Calculated properties

Within r2SCAN, an In atom (bonded to 6 O; 3.85 Å from the defect) at interstitial H (charge -1; as H on metal; nearest metals In at 1.7 Å, Zn at 3.2 Å, Ga at 3.4 Å, Ga at 3.7 Å and Zn at 3.8 Å) in InGaZnO4 in a low-density amorphous state at 4.75 g/cm³ (remark: not checked against measurements; a learned potential made the glass; usually not the lowest form at this charge; without the cell's charged background, about 0.2 eV higher per unit of positive charge; with the core hole its sign may differ) is found to have an initial-state In 1s binding-energy shift (relative to its element's mean in the defect-free film) of -0.12 eV and an initial-state In 1s binding-energy shift (relative to the same atom without the defect) of 0.01 eV.

Within ωB97M-V//r2SCAN+rVV10, HNMe2 adsorbed on fluorinated monoclinic HfO2(001), with 7.6 bridging F per nm² (coverage 0.95 per nm², intact) (remark: not checked against measurements; one of several forms of this termination; the surface is metastable, as it has a lower form) is found to have an adsorption energy (negative if bound) of -1.83 eV.